Computed values

Formula & Space group & Functional & Remark & Result \\
\hline
MgZn2Cd3Se3Te3 & Cm & DFT-r2SCAN & - & directionally averaged hole effective mass (harmonic mean) 0.263 m0; largest normal-mode wavenumber at the simulation cell's Brillouin-zone center 243.2 1/cm; alloy formation enthalpy from the R3m parent compounds MgCdSeTe and ZnCdSeTe 0.217 meV/atom \\
AlSiO$_3$ & P$\bar{3}$1m & LAK & - & directionally averaged hole effective mass (harmonic mean) 0.888 m0 \\
Ga$_2$AlAsSeS$_2$ & Cm & TASK & doubtful & directionally averaged hole effective mass (harmonic mean) 0.708 m0 \\
CdSnO$_3$ & R3c & BEEF-vdW & - & directionally averaged hole effective mass (harmonic mean) 2.382 m0 \\
Rb$_2$LaBiS$_4$ & P2/m & DFT-r2SCAN & - & directionally averaged hole effective mass (harmonic mean) 0.721 m0 \\
Zn$_3$S$_2$Te & P3m1 & WC & doubtful: the gap is so narrow that the bands may be inverted & directionally averaged hole effective mass (harmonic mean) 0.202 m0 \\
TaRhPb & F$\bar{4}$3m & MS-PBEl & - & directionally averaged hole effective mass (harmonic mean) 0.546 m0 \\
MgSiPAs & I2$_1$2$_1$2$_1$ & DFT-PBEsol & - & directionally averaged hole effective mass (harmonic mean) 0.281 m0; G$_H$ 29.32 GPa; modulus of elasticity (Hill average) 76.96 GPa; Poisson's ratio (Voigt–Reuss–Hill average) 0.312; longitudinal wave speed c$_L$ in a polycrystal 5.988 km s⁻¹ \\
KRbZrClI$_3$Br$_2$ & P1 & r²SCAN+rVV10 & doubtful & directionally averaged hole effective mass (harmonic mean) 1.510 m0 \\
CdMg2S2Se & Cmc21 & DFT-PBEsol & - & directionally averaged hole effective mass (harmonic mean) 0.666 m0; G$_H$ 16.50 GPa; modulus of elasticity (Hill average) 45.00 GPa; Poisson's ratio (Voigt–Reuss–Hill average) 0.364; longitudinal wave speed c$_L$ in a polycrystal 4.723 km s⁻¹ \\
Na2MoO2S2 & C2/c & DFT (LDA) & doubtful & directionally averaged hole effective mass (harmonic mean) 1.811 m0 \\
Zn$_7$S$_3$SeTe$_3$ & R3m & DFT-PBEsol & doubtful: the gap is so narrow that the bands may be inverted & directionally averaged hole effective mass (harmonic mean) 0.217 m0 \\
Ba$_3$La$_4$O$_9$ & R$\bar{3}$ & DFT-r2SCAN & doubtful & directionally averaged hole effective mass (harmonic mean) 1.897 m0 \\
CuAu-ordered Ga$_{0.5}$Al$_{0.5}$N & - & DFT-r2SCAN & - & directionally averaged hole effective mass (harmonic mean) 0.550 m0 \\
K$_2$BaMo$_2$O$_8$ & R$\bar{3}$m & BEEF-vdW & doubtful & directionally averaged hole effective mass (harmonic mean) 4.489 m0 \\
SrCaYAgSe$_4$ & P2/m & rev-vdW-DF2 & - & directionally averaged hole effective mass (harmonic mean) 0.541 m0; largest normal-mode wavenumber at the simulation cell's Brillouin-zone center 230.6 1/cm \\